a free-standing (112) film of 8 cation layers cut from tetragonal (P42/nmc) ZrO2, indexed on a 3.6 × 3.6 × 5.2 Å cell, in-plane lattice relaxed, with areas as cut, bare
functional: r²SCAN+rVV10
remark: not checked against measurements; the film left that phase as it relaxed, and what it became depends on the search
layer-averaged cation Bader charge (cation layer 1 from the surface, mean of top and bottom): 2.62 e
layer-averaged cation Bader charge (cation layer 2 from the surface, mean of top and bottom): 2.66 e
layer-averaged cation Bader charge (cation layer 3 from the surface, mean of top and bottom): 2.68 e
layer-averaged cation Bader charge (cation layer 4 from the surface, mean of top and bottom): 2.67 e

free-standing (011) slab of monoclinic (P21/c) HfO2 with 8 cation layers, clean surface, 1×2 supercell
functional: r²SCAN+rVV10
remark: not checked against measurements
layer-averaged cation Bader charge (cation layer 1 from the surface, mean of top and bottom): 2.58 e
layer-averaged cation Bader charge (cation layer 2 from the surface, mean of top and bottom): 2.64 e
layer-averaged cation Bader charge (cation layer 3 from the surface, mean of top and bottom): 2.65 e
layer-averaged cation Bader charge (cation layer 4 from the surface, mean of top and bottom): 2.65 e